Simulation summary

At the MACE-MPA-0 (machine-learned potential) level, ordered Cs$_{0.25}$K$_{0.25}$Na$_{2.5}$As (space group C2/m, monoclinic) shows a bulk modulus of 17 GPa.

According to r2SCAN meta-GGA, GaHg$_{2}$AgS$_{4}$ (space group I$\bar{4}$2m, tetragonal) has a lattice constant a of 5.843 Å and a lattice constant c of 11.14 Å.

At the r2SCAN+rVV10 level, iron on the manganese site in Mn$_{2}$Ti (space group Fd$\bar{3}$m, cubic) (1-in-16 replacement) (remark: doubtful) shows a substitution energy of -1.17 eV.

According to DFT (PBEsol), Mn2FeGe3 (space group Cmmm) has a density of states within about 0.4 eV of the Fermi level of 0.552 states/eV per atom, a spin polarisation near the Fermi level of -21.09 % and a largest spin moment on one atom of 1.928 μB.

At the PET-OMat-S+D3(BJ) (machine-learned potential) level, a neutral nitrogen vacancy (site 2 of 3) in AlGa$_{2}$N$_{3}$ (space group P$\bar{4}$m2, tetragonal) (48-atom supercell, referenced to the pure elements) shows a defect formation energy of 3.71 eV.

According to DFT (PBEsol), a neutral gallium-on-phosphorus antisite (next to 2 B) in GaInBP$_{3}$ (space group Imm2, orthorhombic) (simulation box of 30 atoms) (remark: doubtful: the k-points may have missed a band edge, or a crossing of bands) has a theoretical widest gap near the Fermi level of 0.283 eV and a theoretical gap between filled and empty levels of 0.283 eV.

At the r2SCAN meta-GGA level, BaBiCuS3 (space group Cmcm) shows a lattice constant a of 4.083 Å, a lattice constant b of 13.49 Å, a lattice constant c of 10.51 Å, a density of 5.810 g/cm³, a mean distance to the nearest neighbour of 2.581 Å and a mean distance from Ba to its 6 nearest neighbours of 3.207 Å.

At the DFT (PBEsol) level, phosphorus on the oxygen site (site 2 of 3) in Sn$_{2}$BaO$_{3}$ (space group Pca2$_{1}$, orthorhombic) (1-in-12 replacement) shows a substitution energy of 4.14 eV.

According to HSE06 hybrid DFT, ordered In$_{0.375}$Ga$_{0.125}$Al$_{0.5}$N (space group P3m1, trigonal) has a theoretical widest gap near the Fermi level of 1.370 eV and a theoretical gap between filled and empty levels of 1.370 eV.

According to r2SCAN+rVV10, a (001)-oriented surface of LiO$_{2}$ (space group Pa$\bar{3}$, cubic) (thickness t = 9.6 Å) has a theoretical smallest direct gap of 0.436 eV.

At the r2SCAN+D3(BJ) level, ordered BaIn$_{2.5}$AlGa$_{0.5}$ (space group P$\bar{4}$m2, tetragonal) shows a density of states within about 0.4 eV of the Fermi level of 0.271 states/eV per atom.

According to DFT (PBEsol), rhenium on the silver site in delafossite InAgO$_{2}$ (1-in-7 replacement) (remark: doubtful: differences from other cells or methods may come from unequal k-meshes, smearings or other settings) has a largest spin moment on one atom of 2.106 μB.

At the rVV10 level, a sheet of ZrSe2I2 (space group C2/m) (1 layer) shows a cleavage energy of 0.28 J/m2.

According to MS0, a (100)-oriented surface of NiCs$_{2}$H$_{4}$ (space group I4/mmm, tetragonal) (thickness t = 15.2 Å) has a theoretical smallest direct gap of 1.371 eV.

According to DFT (PBEsol), ordered Mo$_{0.5}$W$_{0.5}$Rh$_{3}$Al$_{2}$ (space group I4/mmm, tetragonal) has a volume of 13.5 Å³/atom.

According to DFT (PBEsol), hafnium on the niobium site in NbAlSr$_{2}$O$_{6}$ (space group Fm$\bar{3}$m, cubic) (1-in-4 replacement) (remark: doubtful) has a net spin moment of the cell of 0.296 μB and a largest spin moment on one atom of 0.026 μB.